First-principles data

| Compound | Case | Functional | Remark | Result |
|---|---|---|---|---|
| NiO(dmap) adsorbed on Ni(111) | dmap: 1-dimethylamino-2-propoxide | optB88-vdW//rev-vdW-DF2 | the same calculation in rev-vdW-DF2 missed its lab check | E_form (ref. Ni(s), CH4(g), H2O(g), NH3(g), H2(g)) 3.42 eV |
| adsorbed CHCH(CH)O on Ir(211) | - | optB88-vdW//rev-vdW-DF2 | the same calculation in rev-vdW-DF2 missed its lab check | formation energy taking CH4(g), H2O(g) and H2(g) as reference states 2.85 eV |
| adsorbed Ru(CH2CHCCH2) on Ru(10-15) | - | rev-vdW-DF2 | this method missed its lab check | formation energy E_f with respect to solid ruthenium and gaseous CH4 and H2 2.95 eV |
| Ti(HI)(NH)I2 adsorbate on the N/Ti-terminated TiN(100) facet | - | RPBE//rev-vdW-DF2 | the same calculation in rev-vdW-DF2 missed its lab check; some starts fell apart, so it may be short-lived | ΔE_form (ref. Ti(s), HI(g), NH3(g), H2(g)) -3.52 eV |
| an interstitial O2 molecule in amorphous Ga-Zn oxide (Ga:Zn = 1:5) | at a site beside a void where it rests at charge 0 as a triplet O2 molecule, with O bonded to no metal, and O bonded to Zn at 2.38 Å, Fermi level at the conduction band minimum, against O2 gas | HISS | a learned potential made the glass; not checked against measurements, and a related check on crystals missed; without dispersion; one site in one model; includes a lasting rearrangement of the glass | formation energy of the defect in the -2 charge state -2.24 eV |
| SiH2SiH2 adsorbed at the Ru/Si-terminated (110) face of CsCl-type RuSi | - | optB88-vdW//rev-vdW-DF2 | the same calculation in rev-vdW-DF2 missed its lab check; a bond is so stretched that an adsorbate may be little more than its pieces | formation energy w.r.t. SiH4(g) + H2(g) -1.70 eV |
| adsorbed CH3N(CH2)CH2O on Cu(111) | - | optB88-vdW//rev-vdW-DF2 | the same calculation in rev-vdW-DF2 missed its lab check | E_form using CH4, NH3, H2O and H2 gases as references 3.48 eV |
| Ni(EtCp) adsorbed on Si-terminated NiSi2(111) | - | optB88-vdW//rev-vdW-DF2 | the same calculation in rev-vdW-DF2 missed its lab check | formation energy E_f with respect to solid nickel and gaseous CH4 and H2 5.53 eV |
| O_i in a-In2O3 | at a site where it rests at charge 0 as a peroxide ion, with O bonded to In at 2.22 Å, In at 2.28 Å, In at 2.34 Å, and O bonded to In at 2.15 Å, In at 2.51 Å, Fermi level at the conduction band minimum, against ½O2 | r²SCAN | a learned potential made the glass; not checked against measurements, and a related check on crystals missed; a single hole may be bound too weakly; one site in one model | formation energy of the defect in the -1 charge state 0.16 eV |
| peroxo defect of charge +2 arising from hole self-trapping in noncrystalline Ga-Zn oxide (Ga:Zn molar ratio 5:1) | on atoms within a few Å of an O site at the top of the valence band, originally bonded to Ga at 1.88 Å, Ga at 1.91 Å, Zn at 1.92 Å, Fermi level at the conduction band minimum, against the perfect film | r²SCAN | a learned potential made the glass; not checked against measurements, and a related check on crystals missed; one site in one model; the holes would rather be in the valence band | formation energy of the defect in the +2 charge state 4.62 eV |
| N on O's site in amorphous InGaZnO4 | at an O site originally bonded to Ga at 1.85 Å, Zn at 2.05 Å, In at 2.16 Å, In at 2.55 Å, Fermi level at the conduction band minimum, against ½N2 and ½O2 | r²SCAN | a learned potential made the glass; not checked against measurements, and a related check on crystals missed; one site in one model | formation energy of the defect in the +1 charge state 5.40 eV; formation energy of the defect in the -1 charge state 4.08 eV |
| interstitial N2 in amorphous Ga-Zn-O (Ga:Zn = 1:1) | at a site beside a void where it rests at charge 0 as an N2 molecule, with N bonded to no metal, and N bonded to no metal, Fermi level at the conduction band minimum, against N2 gas | HSE06 (relaxed in HSE06) | a learned potential made the glass; not checked against measurements; without dispersion; one site in one model | formation energy of the defect in the 0 charge state 1.44 eV |
| F on O's site in amorphous In-Ga-Zn oxide (In:Ga:Zn = 1:3:2) | at an O site originally bonded to Ga at 1.89 Å, Zn at 1.99 Å, Zn at 1.99 Å, Zn at 2.00 Å, Fermi level at the conduction band minimum, against ½F2 and ½O2 | HSE | a learned potential made the glass; not checked against measurements; one site in one model | formation energy of the defect in the +1 charge state -0.51 eV |
| one Cl atom replacing one O atom in amorphous In-Ga-Zn oxide (In:Ga:Zn atomic ratio 1:1:2) | at an O site originally bonded to Zn at 1.97 Å, Zn at 2.07 Å, In at 2.13 Å, In at 2.29 Å, Fermi level at the conduction band minimum, against ½Cl2 and ½O2 | DD-PBE0 | a learned potential made the glass; not checked against measurements; one site in one model | formation energy of the defect in the +1 charge state 2.10 eV |
| V_O in a-In-Zn-O (In:Zn = 2:1) | mean over 7 sites with 3 In around the O site, Fermi level at the conduction band minimum, against ½O2 | HSE | a learned potential made the glass; not checked against measurements; some of its traps are shallow in r2SCAN, and may ionise in a larger cell | formation energy of the defect in the 0 charge state 2.95 eV |
| CHCCHCHCHC adsorbed on Rh(211) | - | RPBE//rev-vdW-DF2 | the same calculation in rev-vdW-DF2 missed its lab check | formation energy w.r.t. CH4(g) + H2(g) 7.32 eV |
| CHNH adsorbate on NbSi2(10-12), Si-terminated | - | r2SCAN+rVV10//rev-vdW-DF2 | the same calculation in rev-vdW-DF2 missed its lab check | formation energy taking CH4(g), NH3(g) and H2(g) as reference states 1.09 eV |
| MoH2(cyclo[CCHCHCHCH])Cp adsorbed on Mo(110) | - | optB88-vdW//rev-vdW-DF2 | the same calculation in rev-vdW-DF2 missed its lab check | formation energy E_f with respect to solid molybdenum and gaseous CH4 and H2 7.27 eV |
| O-site Cl in amorphous In-Ga mixed oxide ([In]:[Ga] = 3:1) | at an O site originally bonded to Ga at 1.81 Å, Ga at 1.99 Å, In at 2.10 Å, Fermi level at the conduction band minimum, against ½Cl2 and ½O2 | DD-PBE0 | a learned potential made the glass; not checked against measurements; one site in one model; the ion has left its site, so it's more like an interstitial near a neutral vacancy | formation energy of the defect in the -1 charge state 2.83 eV |
| SiF3 adsorbed on the TiSi2 (131) facet terminated by silicon and titanium (C54 structure, a axis shortest, c axis longest) | - | rev-vdW-DF2 | this method missed its lab check | formation energy taking HF(g), SiH4(g) and H2(g) as reference states -5.14 eV |
| O-site N in amorphous In-Zn mixed oxide ([In]:[Zn] = 1:3) | at an O site originally bonded to Zn at 1.92 Å, Zn at 1.96 Å, Zn at 1.99 Å, Zn at 2.02 Å, Fermi level at the conduction band minimum, against ½N2 and ½O2 | HISS | a learned potential made the glass; not checked against measurements, and a related check on crystals missed; a single hole may be bound too weakly; one site in one model | formation energy of the defect in the 0 charge state 4.86 eV |
| adsorbed CH on Co(0001) | - | RPBE//rev-vdW-DF2 | the same calculation in rev-vdW-DF2 missed its lab check | formation energy w.r.t. CH4(g) + H2(g) 1.51 eV |
| Al(N(CH3)2)2 adsorbed on Al-terminated RuAl(100) | - | r2SCAN+rVV10//rev-vdW-DF2 | the same calculation in rev-vdW-DF2 missed its lab check | ΔE_form (ref. Al(s), CH4(g), NH3(g), H2(g)) 1.97 eV |
| near-interfacial V_O in an amorphous HfO2/InGa3Zn2O8 bilayer, both layers amorphous | 4.4 Å into the amorphous HfO2 from interface 1, at a site bonded to 3 Hf, Fermi level at the VBM of amorphous InGa3Zn2O8, against O2 molecules | HISS | one site in one model; not checked against measurements | formation energy, charge state +1 1.61 eV; formation energy, charge state 0 6.87 eV |